Simulation summary

The point defect V$_{Sb}$[0] in sodium antimonite (C2/c) (pure-element reservoirs, 32-atom supercell) was studied in DFT (r2SCAN) (remark: doubtful: a reported test of magnetic order or of stability may not show what is said of it), where its E$_{form}$ equals 2.52 eV.

Within MACE-MPA-0 (machine-learned potential), a neutral C vacancy in Si2COS (Cc) (30-atom cell, from the pure elements) is found to have an E$_{form}$ of 0.80 eV.

The point defect V$_{Sr}$[0] (9-fold site) in strontium disilicide (Pnma) (Si-rich limit, 24-atom supercell) was studied in PBE+D4 (remark: doubtful: it includes the strain energy of another functional's geometry), where its E$_{form}$ equals 3.56 eV.

The point defect Hg$_{Zn}$[0] in Zn$_{3}$Hg$_{3}$Se$_{3}$Te$_{2}$S (P31m) (pure-element reservoirs, 36-atom supercell) was studied in DFT (r2SCAN), where its E$_{form}$ equals 1.04 eV.

The point defect V$_{Se}$[0] (site 4 of 5) in Pt$_{3}$TeSe$_{5}$ (Cm) (pure-element reservoirs, 27-atom supercell) was studied in PBE+D3(BJ), where its E$_{form}$ equals 1.88 eV.

The point defect V$_{O}$[0] (site 2 of 6) in indium gallium oxide (InGa$_{3}$O$_{6}$) (Cm) (pure-element reservoirs, 30-atom supercell) was studied in MACE-MPA-0 (machine-learned potential), where its E$_{form}$ equals 4.46 eV.

Within SevenNet-0 (machine-learned potential), the point defect V$_{O}$[0] (site 3 of 6) in hafnium zirconium oxide (Hf$_{3}$ZrO$_{8}$) (Amm2) (pure-element reservoirs, 24-atom supercell) is found to have an E$_{form}$ of 6.74 eV.

Within DFT (PBE), a neutral C interstitial in MoSiC2 (P3m1) (32-atom cell, from the pure elements) is found to have an E$_{form}$ of 1.86 eV.